r²SCAN predicts that As_Pt at the (111) intrinsic stacking fault in platinum (Fm-3m) (remark: this method missed its lab check; a lower structure may be missing; may be too low, as whole planes slid) has a change in fault energy per 1% of sites, estimated for a dilute random solid solution of -46.9 mJ/m².
HSE06 ΔSCF on r²SCAN geometries gives interstitial Ni in α-Al2O3 (R-3c) (charge 0, atom: O with 4 Al at 1.82 to 2.08 Å and 1 Ni at 1.83 Å, 1.8 Å from the defect) (remark: such values missed their lab check) an O 1s core-level binding energy shift from the defect-free crystal of 0.03 eV.
optB88-vdW//rev-vdW-DF2 predicts that Al(CH3)3 on RuAl(100) with Al termination and an F precoverage of 16.7 per nm² (1.07 nm² cell) (remark: the same calculation in rev-vdW-DF2 missed its lab check on clean surfaces; the surface itself rearranges; an adsorbed state may be short-lived) has an adsorption energy, with more negative values meaning stronger binding of -0.60 eV.
r²SCAN+rVV10//rev-vdW-DF2 gives SiI3* on Si-terminated t-WSi2(112) (remark: the same calculation in rev-vdW-DF2 missed its lab check) a formation energy (gas-phase references: HI, SiH4, H2) of -3.76 eV.
r²SCAN+rVV10//rev-vdW-DF2 gives the reaction C2H2* + O* → CHC* + OH* on the Ru(10-11) surface (remark: not checked against measurements) a reaction energy E_rxn, non-interacting separate adsorbates of 0.25 eV.
r²SCAN gives an O vacancy with added N near the interface of amorphous Al2O3 on amorphous InGaZn4O7 (0.4 Å into the amorphous Al2O3 from interface 2) (remark: one site in one model; a nearby site is lower; a lower state of another sort isn't counted; includes a wider rearrangement of the stack; an unsure charge correction; a lower structure may be missing; not checked against measurements) a passivation reaction energy at the midgap Fermi level of amorphous InGaZn4O7, chemical potential set by N2 molecules (negative if exothermic) of 2.10 eV and an E_reaction (passivation by NH3, −3/2 H2) at EF = E_midgap of a-InGaZn4O7, negative for exothermic of 3.09 eV.
r²SCAN predicts that wurtzite-type GaN with scandium substituted on 16.7% of the cation sites ((0001) film at +3% biaxial strain, one quasi-random Ga40Sc8N48 cell, single domain) (remark: not checked against measurements) has a piezoelectric stress constant e33 of 1.82 C/m2, a piezoelectric stress constant e31 of -0.22 C/m2, a piezoelectric stress constant e15 of -0.10 C/m2 and a clamped-film piezoelectric coefficient e31,f of -0.95 C/m2.
RPBE//r²SCAN+rVV10 gives the removal of one surface atom as In(g) on F-adsorbed InP(110) (θ = 12.2 F/nm², initially adsorbate-free surface) (1.47 nm² cell) (remark: not checked against measurements; a rebuilt layer, which a real surface needn't reach; an upper bound) a lowest removal energy found among the sites, with any ligands supplied by the surface of 3.81 eV.
r²SCAN on PBEsol geometries predicts that Zr on Mo's site at the 1/2⟨111⟩ 71° mixed dislocation in Mo (Im-3m) (Burgers vector 1/2⟨111⟩, line along ⟨111⟩, glide plane (110), one defect per 8.1 Å of line) (remark: this method missed its lab check in other metals) has a defect–dislocation binding energy, positive for attraction of 0.83 eV.
scalar-relativistic r²SCAN predicts that an isolated S⁰–As⁰ atom pair (lowest electronic state found, positive if the As end is positive) has a permanent dipole moment (PDM) at R = 0.5 Å of -2.61 D, a permanent dipole moment (PDM) at R = 0.6 Å of -1.60 D, a permanent dipole moment (PDM) at R = 0.7 Å of -0.08 D, a permanent dipole moment (PDM) at R = 0.8 Å of -0.16 D, a permanent dipole moment (PDM) at R = 0.9 Å of -0.32 D and a permanent dipole moment (PDM) at R = 1 Å of -0.54 D.
r²SCAN with semicore states predicts that a Zn atom (bonded to 3 O at 1.91 to 1.95 Å) in indium zinc oxide (amorphous, 1 In per 3 Zn) (defect-free, quenched sample 3) (remark: such values missed their lab check; a learned potential made the glass) has a ⁶⁷Zn quadrupolar coupling constant C_Q of 47.9 MHz.
ωB97M-V/SMD//B3LYP-D4 with no outer waters predicts that aqueous [Ru(H2NSO3)(H2O)5]²⁺ (octahedral, doublet, ligand bound by 1 amide N; ligand, in any protonation state: sulfamate) has a Wiberg bond order from Ru to the ligand's amide N of 0.43, a min. Ru–O(aqua) Wiberg bond order (WBO) of 0.31 and a max. WBI(Ru–OH2) of 0.44.